When a cadmium atom occupying a thallium lattice site (Cd_Tl) in cubic TlLi3 in #225 (1/8 substitution) is calculated with PET-MAD-S 1.6 (machine-learned potential), the substitution energy is 0.3 eV.
When the (100) surface of orthorhombic Al2GaAs3 in #31 (film 12.1 angstroms in thickness) is calculated with PBEsol, the ionization potential is 5.2 eV.
We ran LDA on a neutral iridium-on-calcium antisite (Ir_Ca) in orthorhombic IrCa2O4 in #65 (28-atom cell, chemical potentials of the pure elements) (remark: doubtful: it includes the strain energy of another functional's geometry) and found that its formation energy E_f is 6.9 eV.
When orthorhombic Pt8WMo3 in #71 is calculated with PET-OMat-S (machine-learned potential), the speed of sound (shear waves, polycrystal) is 2.143 km/s and the elastic Debye temperature θ_D is 287.5 K.
We ran BEEF-vdW on the (100) surface of orthorhombic Ce2LiO3H in #71 (film 6.9 angstroms in thickness) and found that its density of states within about 0.2 eV of the Fermi energy is 0.992 states/eV per atom, its spin polarization ratio near the Fermi energy is 86.44 % and its maximum local spin moment is 1.036 Bohr magnetons.
When cubic LuRbFr2F6 in #225 is calculated with PET-MAD-S 1.6 (machine-learned potential) (remark: without LO-TO splitting), the highest Γ-point phonon frequency is 481 cm⁻¹.
We ran LDA on the (001) surface of orthorhombic Ti3Ge in #63 (film 9.1 angstroms in thickness) and found that its surface energy σ is 2.2 J m-2.
We ran r2SCAN+rVV10+SOC on Te substituting for Sb (site 2 of 3) in In4Ga3Sb7 in R3 (1 in 14) (remark: doubtful: it includes the strain energy of another functional's geometry) and found that its substitution energy is 0.0 eV.
When a neutral missing fluorine atom (V_F) (next to 1 Sc and 1 Sn) in monoclinic SnScF5 in #15 (supercell of 28 atoms) is calculated with PBEsol, the average outward relaxation of the first-neighbor shell around the defect is -0.200 Å and the maximum host-atom displacement Δr_max is 0.471 Å.
When monoclinic Mo3NbS4Se4 in #8 is calculated with rVV10, the volume is 20 A^3/atom.
When a neutral missing carbon atom (V_C) (site 2 of 2) in tetragonal W4C3 in #139 (supercell of 35 atoms) is calculated with r2SCAN, the average outward relaxation of the first-neighbor shell around the defect is -0.100 Å and the maximum host-atom displacement Δr_max is 0.152 Å.
When an aluminum atom occupying a lead lattice site (Al_Pb) (site 1 of 5) in monoclinic Sn2Pb5S5Se2 in #8 (1/15 substitution) is calculated with PET-MAD-S 1.6 (machine-learned potential), the substitution energy is -0.1 eV.
We ran PBEsol on orthorhombic In4PdCe in #63 (remark: doubtful: differences from other cells or methods may come from unequal k-meshes, smearings or other settings) and found that its spin polarization ratio near the Fermi energy is 55.58 %.
When the (001) surface of tetragonal Rh2Cr in #139 (film 11.0 angstroms in thickness) is calculated with vdW-DF-C09, the WF is 4.6 eV.
When the (010) surface of monoclinic BiCaO3 in #14 (film 6.0 angstroms in thickness) is calculated with r2SCAN, the ionization potential is 5.8 eV.
We ran MACE-MPA-0 (machine-learned potential) on the (010) surface of orthorhombic Pd4Pt5 in #71 (film 12.4 angstroms in thickness) and found that its surface energy σ is 2.0 J m-2.
We ran r2SCAN on the (11-20) surface of trigonal Ga2Pt2ScCa in #164 (film 6.6 angstroms in thickness) and found that its average distance from each atom to its closest neighbor is 2.636 Å, its vertical distance between the film's topmost and bottommost nuclei is 4.868 Å and its min. internuclear distance is 2.505 Å.
We ran OFR2 on orthorhombic NiCoCuS4 in #74 and found that its density of states within about 0.4 eV of the Fermi energy is 0.412 states/eV per atom.
We ran PET-OMat-S (machine-learned potential) on a neutral missing vanadium atom (Va_V) in tetragonal VCu3S4 in #121 (32-atom cell, chemical potentials of the pure elements) and found that its formation energy E_f is 4.7 eV.
When a sheet of ZrV2Te6 in C2/m (1 layer) is calculated with HSE06+D3(BJ) (remark: doubtful: the cells may differ in a second way, such as a distortion that only some of them made, so their differences needn't come from the stated change), the density of states within about 0.2 eV of the Fermi energy is 0.251 states/eV per atom, the spin polarization ratio near the Fermi energy is 27.45 % and the maximum local spin moment is 1.956 Bohr magnetons.
We ran HSE06 on a (110)-cut slab of NiRh2Cs2S4 (≈8-Å-thick layer with the outermost S substituted by O, indices in the ordered crystal's lattice basis) and found that its density of states within about 0.2 eV of the Fermi energy is 0.155 states/eV per atom, its spin polarization ratio near the Fermi energy is 20.91 % and its maximum local spin moment is 0.610 Bohr magnetons.
We ran HSE06 on trigonal Sr2RaS3 in #164 and found that its theoretical smallest direct gap is 3.612 eV.
When Sn substituting for Bi (site 3 of 3) in ScBi3Sb2Te9 in P3m1 (1 in 9) is calculated with PET-OMAD-S+D3(BJ) (machine-learned potential), the substitution energy is -0.3 eV.
We ran vdW-DF-C09 on LaFeCoB2 in I-4m2 (remark: doubtful: it includes the strain energy of another functional's geometry) and found that its ΔH_f is -0.5 eV atom⁻¹.
When a neutral Al vacancy (next to 4 As) in Al4NAs3 in C2 (48-atom cell) is calculated with LDA, the density of states within about 0.4 eV of the Fermi energy is 0.156 states/eV per atom.
When Ca8Ga2Si in C2/m is calculated with MACE-MPA-0 (machine-learned potential), the ΔH_f is -0.3 eV atom⁻¹.
When monoclinic GaAlAg2Se4 in #7 is calculated with r2SCAN+SOC, the hole effective mass m_h* harmonically averaged over directions is 0.367 mₑ.
We ran vdW-DF2 on a neutral C-on-N antisite (site 1 of 3) in Ta2V2CN3 in P3m1 (32-atom cell) and found that its density of states within about 0.4 eV of the Fermi energy is 0.728 states/eV per atom.
When the (111) surface of cubic RhCa8 in #225 (film 19.1 angstroms in thickness) is calculated with HISS, the WF is 2.9 eV.
We ran CAM-B3LYP on a neutral missing arsenic atom (V_As) (site 4 of 4) in rhombohedral Al3Ga2PAs4 in #160 (supercell of 70 atoms) and found that its theoretical energy gap between occupied and unoccupied states is 2.983 eV, its total spin magnetic moment of the cell is 1 Bohr magnetons and its maximum local spin moment is 0.230 Bohr magnetons.
When the (100) surface of tetragonal Ir3VTi4 in #139 (film 10.8 angstroms in thickness) is calculated with PET-OMat-S (machine-learned potential), the surface energy σ is 2.0 J m-2.
When the (11-20) surface of hexagonal NaBC in #194 (film 7.0 angstroms in thickness) is calculated with HSE06, the electron affinity (EA) is 1.5 eV.